{"formula": "InGaZnO4", "sg": "P2/m", "case": "vacancy of In next to a vacancy of O, with its cations ordered, on the In site with 6 O neighbours at a mean 2.19 Å and the O site with 3 In + 1 Zn neighbours at a mean 2.12 Å, net spin 1 μB at charge 0 and 0 μB at charge -1", "xc": "r2SCAN", "remark": "such values missed their lab check", "ħΩ (charge 0, 0/-1 configuration coordinate) [meV]": 25, "energy released on relaxing charge state -1 from the equilibrium geometry of charge state 0 to its own [eV]": 0.60, "Huang–Rhys factor S for relaxation in charge state -1 from the geometry of charge state 0": 14, "ħΩ (charge -1, 0/-1 configuration coordinate) [meV]": 33, "0 K emission peak width (FWHM) for capture of a CBM electron by the 0 charge state [eV]": 0.43}
{"formula": "amorphous HfO2 with 6.7 OH/nm²", "case": "(cyclopentadienyl)tris(dimethylamido)hafnium adsorbed on a full inhibitor layer of HCOOH (bound by HCOOH + OH* → CHO2* + H2O; 6.7 per nm²), less one molecule per cell,, 1.19 nm² supercell, gas pressure 10 Pa", "xc": "transition-state theory on optB88-vdW//r²SCAN+rVV10", "remark": "not checked against measurements; one patch of a glass that a learned potential made; with estimated vibrations", "log10 of the equilibrium fractional coverage of the molecular (non-dissociated) precursor state at 250 °C, ignoring its reactions": -4.1}
{"formula": "As_2O≡Ga• centre near the interface of Al2O3 on cation-terminated In0.5Ga0.5As(001)", "case": "0.5 Å into the In0.5Ga0.5As from interface 2, the lower cation-terminated (001) face of In0.5Ga0.5As against Al2O3, total charge 0, reaction: Ga-H + H2O → Ga-OH + H2", "xc": "HISS", "remark": "one path at one site in one model; an end point may not be fully relaxed; more than one step, with one saddle converged; the path dips below its end; the products have a lower arrangement; not checked against measurements", "reverse barrier [eV]": 0.46}
{"formula": "(111) face of silicon with every top atom singly terminated by hydrogen and a subsequent HF loading of 5.2 nm⁻²", "case": "recoil ejection of SiF3 from the surface, single trajectory, recoil energy 6.271 eV, whole SiF3 group kicked along the outward surface normal, 1 Si–Si bond to the surface, group's Si atom 1.13 Å below the topmost atom, 1.15 nm² cell, 0 K", "xc": "r²SCAN molecular dynamics", "maximum magnitude of the restoring force acting on the outgoing SiF3 [eV/Å]": 2.21, "Δz(SiF3) at peak force [Å]": 2.55, "θ of ejected SiF3(SiH2) (from the normal, on clearing the surface) [°]": 52, "E∥ of SiF3(SiH2) as it clears the surface [eV]": 0.54, "kinetic part of the SiF3(SiH2) rovibrational energy at escape [eV]": 0.46, "substrate kinetic energy as SiF3(SiH2) escapes from the surface [eV]": 0.49}
{"formula": "gaseous CuCp(C2H4)", "case": "name: (cyclopentadienyl)(ethylene)copper", "xc": "binary-encounter-Bethe (BEB) theory on Hartree-Fock orbitals with an ωB97M-V threshold", "remark": "not checked against measurements; Hartree-Fock's electronic state may differ from DFT's", "total cross section for ionization by electron impact at 8 eV [Å²]": 0.211, "total cross section for ionization by electron impact at 10 eV [Å²]": 1.11, "total cross section for ionization by electron impact at 12 eV [Å²]": 1.94, "total cross section for ionization by electron impact at 15 eV [Å²]": 3.35, "total cross section for ionization by electron impact at 20 eV [Å²]": 6.28, "total cross section for ionization by electron impact at 30 eV [Å²]": 11.2}
{"formula": "gaseous triethylamine (NEt3)", "case": "C atom (bonded to 3 H and C; one of 3 alike), molecule in vacuo", "xc": "RPBE ΔSCF on r²SCAN+rVV10 geometries", "C 1s core ionization energy (vacuum-level reference, calibrated using one measured peak) [eV]": 290.33, "C 1s binding energy shift relative to C bonded to 4 H in gas-phase CH4 [eV]": -0.51}
{"formula": "hafnon (hafnium silicate)", "case": "H–Si defect pair (H_{i}–Si_{Hf}), C1-symmetric defect with net charge -1", "xc": "HSE06 at r²SCAN's lattice", "bond length r(H–Si) in the defect centre [Å]": 1.398}
{"formula": "hydroxylated (-111) surface of monoclinic ZrO2 with 4.5 bridging OH groups per nm²", "case": "N atom (in C6H18HfN3; bonded to 2 C and Hf) of the adsorbed product of the step O-H* + Hf(NMe2)4 → O-Hf(NMe2)3* + HNMe2, at a coverage of 0.75/nm²", "xc": "PBEsol ΔSCF on r²SCAN+rVV10 geometries", "remark": "its lab check passed, but had no case like this; the product may have lower forms", "N 1s XPS binding energy referred to the vacuum level of the surface before adsorption and calibrated to a single measured peak [eV]": 402.44}
{"formula": "the aqueous cleavage of the Si-O bond of Si(OSiH3)F2-OSiH3 (a cluster model of SiO2) by HF", "case": "3 further explicit waters, etchant at 1 mol/L, associative path", "xc": "B3LYP-D4/C-PCM", "remark": "this method missed its lab check", "Gibbs free energy increase at 25 °C between the two points that define the ωB97M-V barrier [kJ/mol]": 59.7}
{"formula": "fcc Cu Σ11 (332)[1-10] symmetric tilt GB with Co at the boundary", "case": "substitutional (Cu replaced), solute loading 3.34 atoms per nm²", "xc": "PBEsol + Landauer transport", "remark": "the same calculation in r2SCAN missed its lab check on pure metals' clean boundaries; the solute hardly binds there; the solute's site lies off the boundary plane; what a magnetic solute adds depends strongly on the functional; may not be converged", "spin-up resistance-area product [fΩ m²]": 0.400, "RA_↓ [fΩ m²]": 0.992}
{"formula": "alpha-quartz SiO2", "sg": "P3221", "case": "F on O's site next to a vacancy of Si, charge 0, spin 1/2, about C1 symmetry, nucleus: Si with 4 O at 1.61 to 1.62 Å, 3.29 Å from the atom with the most spin", "xc": "r²SCAN on HSE06 geometries", "remark": "the isotropic part lacks core polarization", "²⁹Si Fermi contact term [MHz]": 1.07, "axial component b of the ²⁹Si hyperfine tensor (A∥ = a + 2b) [MHz]": -0.65}
{"formula": "protolytic equilibrium [SeO(OH)2] ⇌ [SeO2(OH)]⁻ + H⁺ in aqueous medium", "xc": "ωB97M-V/SMD//B3LYP-D4 with 12 explicit outer waters plus a DLPNO-CCSD(T) correction found without them", "remark": "the same calculation in ωB97M-V/SMD missed its lab check; the method's mean absolute error on like measurements is 1.9 log units", "pK_a at 25 °C": 2.9}
{"formula": "SiH3Br adsorbed on the Si-terminated TaSi2(10-12) surface", "xc": "detailed balance with unit sticking on optB88-vdW//rev-vdW-DF2", "remark": "the same calculation in rev-vdW-DF2 missed its lab check on binding energies", "log10 of the rate constant for desorption in s⁻¹ at 200 °C": 11.3, "log10 of the rate constant for desorption in s⁻¹ at 300 °C": 11.9, "log10 of the rate constant for desorption in s⁻¹ at 400 °C": 12.3}
{"formula": "amorphous In-Ga-Zn oxide (In:Ga:Zn = 3:1:2)", "case": "O atom (neighbours Ga at 1.86 Å (which has 4 O), In at 2.09 Å (5 O), In at 2.13 Å (5 O)), defect-free, quenched sample 5", "xc": "HSE06 ΔSCF on r²SCAN geometries", "remark": "not checked against measurements; a learned potential made the glass", "XPS chemical shift ΔEb of the O 1s level relative to its mean in the defect-free film [eV]": 0.15}
{"formula": "interstitial H near the interface of Si3N4 on the polar faces of Al0.25Ga0.75N", "case": "1.7 Å into the amorphous Si3N4 from interface 1, the metal face, (0001), of Al0.25Ga0.75N against Si3N4, bonded to 1 N at charge +1, bonded to 1 Ga at charge -1, Fermi level at the VBM of Al0.25Ga0.75N, against H2 molecules", "xc": "HISS", "remark": "one site in one model; not checked against measurements", "formation energy of the -1 charge state [eV]": 3.79}
{"formula": "orthorhombic Rh2Si", "sg": "Pnma", "case": "(011) slab, outer planes as cut: Si2/Rh2/Rh2/Rh2 at depths of 0.0/0.1/1.1/1.4 Å, axes: 5.5 × 3.9 × 7.4 Å", "xc": "rev-vdW-DF2", "remark": "not checked against measurements", "surface energy γ [J/m^2]": 2.5}
{"formula": "gas-phase reaction TeH(OSiMe3) → Te + SiMe3(OH)", "xc": "PBE0-D3(BJ)", "remark": "not checked against measurements; the products need a change of spin", "ΔH^‡(298 K), single step [kJ/mol]": 163.0, "activation entropy ΔS‡ at T = 298 K and p = 1 bar for a single step [J/(mol K)]": -5}
{"formula": "V_O in a-In-Ga-O (In:Ga = 1:1)", "case": "model 3 (180 atoms/cell)", "xc": "HSE06 + transition-state theory with r²SCAN prefactors", "remark": "a learned potential made the glass; not checked against measurements; the highest saddle's energy is only estimated; corrected for the glass's own relaxation", "log10 of the defect diffusivity in cm²/s, charge +2, 100 °C": -24.5, "log10 of the defect diffusivity in cm²/s, charge +2, 200 °C": -19.7, "log10 of the defect diffusivity in cm²/s, charge +2, 300 °C": -16.6, "log10 of the defect diffusivity in cm²/s, charge +2, 400 °C": -14.4}
{"formula": "hexagonal VSi2 (vanadium disilicide)", "sg": "P6_222", "case": "(20-21) slab, outer planes as cut: VSi2/V/Si2/Si at depths of 0.0/0.6/0.7/1.2 Å", "xc": "RPBE//rev-vdW-DF2", "remark": "not checked against measurements", "surface energy γ [J/m^2]": 2.1}
{"formula": "the product complex of the gas-phase ligand exchange Ni(acac)2 + AlCl3 → Ni(acac)Cl + Al(acac)Cl2", "case": "triplet; acac: acetylacetonate", "xc": "ωB97X-D3(BJ)", "remark": "a ground state's spin is unsure", "relative entropy at 298 K and 1 bar (vs. separated reactants) [J/(mol K)]": -198.2}
{"formula": "abstraction GeCl4(g) + SiCl3(g) → GeCl3(g) + SiCl4(g)", "xc": "CCSD(T)//ωB97X-D3(BJ)", "298 K reaction enthalpy [kJ/mol]": -68.8}
{"formula": "Ru (0001), bare", "case": "reaction SiMe3(NHSiMe3) → Si2C5H16N* + CH3* (SiMe3(NHSiMe3) = hexamethyldisilazane), simulation cell cross-section 1.01 nm²", "xc": "rev-vdW-DF2//r²SCAN+rVV10", "remark": "not checked against measurements", "energy of the adsorbed products relative to the separated reactants, with surface annealing [eV]": -2.14}
{"formula": "InP(110) slab, initially bare, with H surface coverage of 4.1 atoms per square nanometre", "case": "reaction H(g) → H(surface), 1.47 nm^2 surface supercell", "xc": "r²SCAN+rVV10", "remark": "this method missed its lab check on metals", "mean energy change of the reaction on going from zero to this coverage [eV]": -2.55}
{"formula": "zinc- and hafnium-codoped wurtzite GaN, with 8.33% and 8.33% of cation sites occupied, respectively", "case": "zero stress, one Ga40Zn4Hf4N48 special quasirandom structure (SQS)", "xc": "r²SCAN+rVV10", "average Bader charge of Ga [e]": 1.66, "average Bader charge of Zn [e]": 1.12, "average Bader charge of Hf [e]": 2.33, "average Bader charge of N [e]": -1.67}
{"formula": "bare (110)-oriented molybdenum surface", "case": "surface Mo atom (bonded to 10 Mo, and to P and Cl of the adsorbate; 0.1 Å above the adsorbate-free surface's top heavy atom) beside reacted PCl3 (split into P (on Mo) and 3 × Cl (on Mo)), at a coverage of 0.89/nm²", "xc": "r²SCAN+rVV10", "remark": "other products may be lower", "minimum Mo–Mo bond length [Å]": 2.67, "largest bond length d(Mo–Mo) [Å]": 3.29, "bond length between surface Mo and adsorbate P [Å]": 2.43, "bond length between surface Mo and adsorbate Cl [Å]": 2.63}
{"formula": "orthorhombic OsTaTe4", "sg": "Pmn2_1", "case": "crystal structure from r²SCAN, cell edges a, b, c in order of increasing length", "xc": "PBEsol", "remark": "without dispersion, so weakly bound layers or chains may lie too far apart", "ballistic conductance per unit area across the (111) plane [×10¹⁵ S/m²]": 0.176}
{"formula": "IrHF5* → IrF5* + H* on Ir(111)", "xc": "optB88-vdW//rev-vdW-DF2", "remark": "the same calculation in rev-vdW-DF2 missed its lab check", "activation energy from the adsorbed reactant [eV]": 0.11}
{"formula": "4H-SiC(000-1) with single-bilayer steps and hydrogen passivation everywhere but the reaction site", "case": "reaction SiHCl3(g) → SiCl3* + H* (dissociative adsorption; SiCl3 goes to the C atom and H to the Si atom) at an atom of a step's edge and the lower terrace's nearest (bare Si and bare C), periodic surface cell, 2.62 nm²", "xc": "r²SCAN+rVV10", "formed Si-C bond length in the final state (FS) [Å]": 2.00, "formed H-Si bond length in the final state (FS) [Å]": 1.50}
{"formula": "fcc Ca", "sg": "Fm-3m", "xc": "r2SCAN", "remark": "not checked against measurements", "ballistic conductance per unit area across the (001) plane [×10¹⁵ S/m²]": 0.618, "ballistic conductance per unit area across the (110) plane [×10¹⁵ S/m²]": 0.582, "ballistic conductance per unit area across the (111) plane [×10¹⁵ S/m²]": 0.576, "average Sharvin conductance per unit area over all plane orientations [×10¹⁵ S/m²]": 0.590}
{"formula": "beta-silicon nitride", "case": "As incorporated on the Si sublattice, charge 0, spin 1/2, about Cs symmetry, nucleus: Si with 4 N at 1.68 to 1.73 Å, 3.02 Å from the atom with the most spin, mean of 2 alike", "xc": "r²SCAN on HSE06 geometries", "remark": "this charge is never the stable one; the isotropic part lacks core polarization", "²⁹Si Fermi contact term [MHz]": -19.2, "axial component b of the ²⁹Si hyperfine tensor (A∥ = a + 2b) [MHz]": -3.40}
{"formula": "cubic TiN (titanium nitride)", "sg": "Fm-3m", "case": "stretched along [111] with all other stress components relaxed to a constant 4 GPa hydrostatic pressure, stress and strain in excess of their hydrostatic values", "xc": "r2SCAN", "remark": "past the first instability in r2SCAN", "lateral strain ε_lat parallel to [1-10] at 47.5% axial extension [%]": -5.3}